Calculated properties

PBEsol at r²SCAN's lattice run on zinc-blende Si0.5Ge0.5 (space group F-43m), H in an interstitial position neighboring a Si vacancy, chemically ordered alloy, defect charge -1, point group C_3v (remark: the ground state's spin is unsure; another spin is lower in r2SCAN) finished: H–Ge bond length at the defect (64-site supercell, single k-point) = 1.567 angstrom
DFT-r2SCAN run on beta-Ga2O3 (space group C2/m), H in an interstitial position neighboring Ge replacing Ga, C1-symmetric defect at the 4-fold Ga site, q = 0 finished: d(H–Ge) at the defect = 1.570 angstrom, net spin magnetic moment = 0 μ_B
HSE06 at r²SCAN's lattice run on α-Al2O3 (space group R-3c), Ge on Al's site next to interstitial H, charge -2, C3 symmetry finished: d(H–Ge) at the defect = 1.529 angstrom